With PBEsol + transition-state theory with r2SCAN vibrations, we obtain for the Al vacancy on Al/Sc-terminated C15 Al2Sc(110) (unreconstructed surface, lowest-energy termination) (remark: the same calculation in r2SCAN missed its lab check on pure metals' adatoms; its lowest form is Al vacancy plus Al on Sc's site plus Sc on Al's site; this ideal face wouldn't be stable in equilibrium) a log10[Dd (cm²/s)] along [-110] at T = 300 °C of -9.2, a common logarithm of the surface mass-transport product δD (cm³/s) for diffusion along [-110] in stoichiometric material at 100 °C of -31.6, a common logarithm of the surface mass-transport product δD (cm³/s) for diffusion along [-110] in stoichiometric material at 300 °C of -23.9 and a common logarithm of the surface mass-transport product δD (cm³/s) for diffusion along [-110] in stoichiometric material at 400 °C of -21.7.
Calculations on one Pb atom on free-standing graphene with a divacancy (where it lands) with r2SCAN+rVV10 (remark: this method missed its lab check) yield an absolute out-of-plane displacement from the sheet mid-plane of 2.10 Å.
Calculations on the aqueous-phase reaction of HF2⁻ with GeH(GeH3)F-GeH3 (Ge cluster model) that breaks the Ge-Ge bond (3 added explicit waters, c(etchant) = 1 mol/L, direct no-adduct path instead of the lowest path located) with ωB97M-V/SMD//B3LYP-D4 (remark: this method missed its lab check; rough, as a constrained structure stands in for a saddle; ωB97M-V's barriers for Ge and SiGe are far above those from measured etch rates) yield a free energy of activation ΔG_act (25 °C, max. rise from reactants or any prior minimum) of 137.5 kJ/mol.
With DFT (r2SCAN), we obtain for SiC (F-43m) (under (111)[-1-12] shear, all other stress components relaxed) (remark: this method missed its lab check) an ideal shear strength (first maximum of the true stress) of 54.5 GPa and a normalized ideal shear strength τ_max/G of 0.327.
With PBEsol on HSE06 geometries, we obtain for the B_Ge–V_Ge complex in α-Ge (at the measured lattice, charge 0, spin 1/2, about Cs symmetry, nucleus: Ge with 4 Ge at 2.45 to 2.46 Å, 4.09 Å from the atom with the most spin) (remark: sensitive to the k-mesh; rough, as it's sensitive to the k-mesh; the isotropic part lacks core polarization) an isotropic ⁷³Ge hyperfine constant of -13.7 MHz and a ⁷³Ge anisotropic hf coupling A_aniso (A∥ = A_iso + 2A_aniso) of -1.65 MHz.
Calculations on the Mg_Si–V_O complex in quartz (SiO2) (P3221) (charge +1, spin 1/2, about C1 symmetry, nucleus: O with 1 Si at 1.57 Å and 1 Mg at 1.80 Å, 3.14 Å from the atom with the most spin) with hybrid DFT (HSE06) (remark: HSE06, which gave the structure, may spread the hole too far) yield an oxygen-17 hyperfine interaction tensor eigenvalue closest to zero of 3.06 MHz, a ¹⁷O HFC principal value Aii (second largest in magnitude) of 3.24 MHz, a ¹⁷O A-tensor eigenvalue of largest magnitude of -10.2 MHz and a core-polarization contribution to the ¹⁷O isotropic hyperfine coupling constant of 3.62 MHz.
With a mean-field microkinetic model on r2SCAN+rVV10//rev-vdW-DF2 (worse than guessing on published processes), we obtain for thermal ALD of Rh on Rh(111) from RhCp(CO)2, then O3 (doses: 10 Pa for 2 s then 100 Pa for 10 s, with 5 s purges) (remark: this model missed its lab check; the model has no sink for the precursor's carbon, so any that stays limits growth; the slab's lower magnetic state isn't used; self-limited growth) a net Rh GPC at 200 °C of 7.0 atoms/nm², a net Rh GPC at 300 °C of 10 atoms/nm² and a net Rh GPC at 400 °C of 6.9 atoms/nm².
Calculations on O_i in Ru (P63/mmc) (preferred site, O with 4 Ru nearest neighbors, H2O as O source and H2 as by-product) with DFT (r2SCAN) (remark: this method missed its lab check on heats of solution) yield a solution energy E_sol excluding zero-point energy of 3.64 eV and an E_sol (with ZPE) of 3.46 eV.
Calculations on MoCl5 adsorbed on a full inhibitor layer of aniline (bound by aniline + OH* → C6H6N* + H2O; 4.2 per nm²) on amorphous HfO2 surface bearing 6.7 OH groups per nm² (1.19 nm² supercell) with transition-state theory on optB88-vdW//r2SCAN+rVV10 (remark: not checked against measurements; one patch of a glass that a learned potential made; the adsorbed precursor is ionized, so this holds only at about one per cell; with estimated vibrations) yield an activation energy of non-dissociative desorption at 400 °C (Arrhenius) of 0.85 eV, a log10[k_des,mol (s⁻¹)] at 250 °C of 8.3, a log10[k_des,mol (s⁻¹)] at 400 °C of 10.2 and a log10[k_des,mol (s⁻¹)] at 550 °C of 11.3.
With DFT (PBEsol), we obtain for the W adatom on Si-terminated W5Si3-type W5Si3(101) (lowest-energy displacement pattern found for the top atoms in the termination's own unit cell) (remark: the same calculation in r2SCAN missed its lab check on pure metals' adatoms; its lowest form is W on Si's site plus Si adatom; a lower path may exist) a migration energy barrier Em across [-1-11] with respect to the path's lowest metastable configuration of 1.90 eV.
Calculations on a gain peak (mostly the antisymmetric N-C stretch of CH3 bonded to N) in the infrared difference spectrum (after less before, reacting groups only, field normal to the surface, 20 cm-1 line width) of the step Si-H* + HfCp(NMe2)3 → Si-Hf(C5H5)(NMe2)2* + HNMe2 on Si(100)-(2×1), with one H on each dimer atom (1.2 nm² cell) with r2SCAN+rVV10 (remark: not checked against measurements; this method's intensities are noisy on Si and Ge, and weak ones by twofold or more; the product may have lower forms) yield an IR intensity gain per cell, expressed as a single line of equal peak height of 10 km/mol.
With DFT (r2SCAN), we obtain for O_i in a-InGaZnO4 (quench rate 270 K/ps) (charge 0, as a peroxide ion, with O bonded to Ga at 2.05 Å, and O bonded to Zn at 1.98 Å, In at 2.28 Å, In at 2.29 Å) (remark: a learned potential made the glass) an O–O bond distance of 1.503 Å, a wavenumber of the highest harmonic normal mode of the defect in a frozen host of 793 cm-1 and a mean Bader atomic charge QB of the specified O atoms of -0.72 e.
Calculations on a surface Ir atom (bonded to 9 Ir, and to O of the adsorbate; 0.1 Å above the adsorbate-free surface's top heavy atom; one of 2 alike) beside intact adsorbed OH on bare Ir(111) slab (adsorbate coverage of 0.98 per nm²) with r2SCAN on r2SCAN+rVV10 geometries yield a ground-state QTAIM charge of Ir of 0.15 e and a Bader charge on Ir in the core-hole state, including the charge of the hole of -0.01 e.
With B2GP-PLYP-D3(BJ)//ωB97X-D3(BJ), we obtain for the gas-phase dissociative electron attachment e⁻ + InCl2(Me-amd) → InCl(Me-amd) + Cl⁻ (Me-amd: N,N'-dimethylacetamidinato) (remark: not checked against measurements) a minimum energy thermochemically required for the reaction at 0 K of 0.51 eV.
With rev-vdW-DF2, we obtain for BHCl2 adsorbed on Cu(111) (remark: this method missed its lab check on binding energies) a harmonic Gibbs free energy of adsorption at 10 Pa and 200 °C of 0.55 eV, a harmonic Gibbs free energy of adsorption at 10 Pa and 300 °C of 0.79 eV and a harmonic Gibbs free energy of adsorption at 10 Pa and 400 °C of 1.04 eV.
With r2SCAN+rVV10, we obtain for a shorted capacitor of wurtzite Al0.67Sc0.33N (0001) between Ti-ended TiB2(0001) electrodes (8 cation planes thick, ordered alloy with zigzag chains of the rarer cation, AlB2-type TiB2 strained to fit the film, abrupt single-domain model, at the interface that the polarization points toward) (remark: not checked against measurements; the electrode is strained by up to 6.8%) an out-of-plane separation Δz between the film's outermost cations and the electrode's terminating plane of 2.66 Å, a rumpling of the electrode's first atomic plane of 0.21 Å, a net charge of the nearer electrode half by Bader partitioning, normalised to interface area of 0.64 e/nm², a ⟨q_Bader⟩ of the film's outermost N atoms of -2.23 e and a furthest extent of the film's nitrogen beyond its last cation layer towards the electrode of -0.52 Å.
Calculations on the gas-phase reaction AlH(CH3)2 → Al(CH2)(CH3) + H2 with ωB97M-V//PBE0-D3(BJ) (remark: not checked against measurements) yield an enthalpy change for the reaction at 298 K of 274.6 kJ/mol.
Calculations on the gas-phase dissociative electron attachment e⁻ + 4-ClC6H4NH2 → C6H5ClN⁻ (SMILES [NH]c1ccc(Cl)cc1) + H (parent molecule: 4-chloroaniline) with CCSD(T)//ωB97X-D3(BJ) (remark: not checked against measurements) yield a minimum energy thermochemically required for the reaction at 0 K of 2.00 eV.
With RPBE-D3//r2SCAN+rVV10, we obtain for BF3 precursor or reactant on a fluorinated α-Al2O3(0001) surface with 15.3 bridging fluorine atoms per nm² (coverage 0.73 × 10¹⁴ cm⁻², molecular state) (remark: not checked against measurements) an Ead (negative values indicate attraction to the surface) of -0.16 eV.
With r2SCAN+rVV10, we obtain for a 3-layer stack of GaS in AbbA BccB CbbC stacking (sites lettered from the bottom, anions in capitals) (remark: not checked against measurements) a valence band edge vs. the vacuum level above the top surface (at 0.10 of the way along Γ→K) of -6.051 eV, a wavefunction weight on layer 1 from the bottom at the valence band edge Ev of 25 %, a wavefunction weight on layer 2 from the bottom at the valence band edge Ev of 52 %, a wavefunction weight on layer 3 from the bottom at the valence band edge Ev of 24 %, a conduction band minimum at M relative to the top vacuum level of -3.877 eV and a share of the CBM partial charge density in layer 1 from the bottom of 16 %.
Calculations on the aqueous equilibrium [PbF3]⁻ + F⁻ + H2O ⇌ [PbF4(H2O)]²⁻ with PBE0-D3(BJ)/SMD//B3LYP-D4 with 12 explicit outer waters (remark: the same calculation in ωB97M-V/SMD missed its lab check; the method's mean absolute error on like measurements is 2.2 log units) yield a log stability constant (log₁₀ K) at 25 °C of -3.1.
Calculations on polar orthorhombic (Pca2_1) ZrO2, Gd on 6.25% of cation sites, Ti on 3.12% of cation sites, compensating O vacancies on 1.56% of O sites (zero stress, single Zr29Gd2TiO63 SQS, homogeneous polarization switching via Pbcm, O ions crossing the cation planes) with DFT-LDA (remark: the same calculation in r2SCAN+rVV10 missed its lab check; real films switch at far lower fields) yield a forward-switching intrinsic Ec, from the steepest gradient of the energy–polarization path of 14.9 MV/cm and an intrinsic coercive field for backward switching, from the steepest slope of the energy path of 15.4 MV/cm.
Calculations on the C_N–O_N complex in 2H-AlN (most stable geometry for each charge state) with hybrid DFT (HSE06) (remark: the pair may not be bound; not checked against measurements) yield a relaxation volume ΔV_rel of the +2 charge state, Fermi energy at the valence band edge of 4.3 Å3, a relaxation volume of the defect with charge +2, electron chemical potential at the CBM of 18.2 Å3, a change in formation energy per unit tensile biaxial strain in the (001) plane for charge state +2 with the Fermi level at the valence band maximum of 74 meV/%, a strain derivative of the defect formation energy for uniaxial stress along [100] (tensile strain positive), charge state +2, EF at the VBM, minimum over defect orientations of 2 meV/% and an upper limit over orientations of the formation energy vs. tensile strain slope, uniaxial stress along [100], charge +2, Fermi energy at the valence band edge of 65 meV/%.
Calculations on C on O's site next to a vacancy of O in HfZrO4 (Pc) (polar orthorhombic phase, Hf and Zr in alternate (001) planes, charge -1, spin 1/2, on the O site with 1 Hf and 2 Zr at a mean 2.11 Å and the O site with 2 Hf and 2 Zr at a mean 2.19 Å, about C1 symmetry, nucleus: O with 2 Zr at 2.06 to 2.13 Å and 1 Hf at 2.14 Å, 2.13 Å from the atom with the most spin) with hybrid DFT (HSE06) (remark: this charge is never the stable one) yield a ¹⁷O A_iso of -6.42 MHz, an axial component of the ¹⁷O hyperfine tensor, (A∥ − A_iso)/2 of -2.82 MHz, a nuclear quadrupole coupling constant of ¹⁷O of 1.21 MHz, an EFG asymmetry parameter η of 0.61, a Voronoi spin population of the atom of 0.043 electrons and a net s-electron spin within the atom's projector augmented-wave sphere of 0.001 electrons.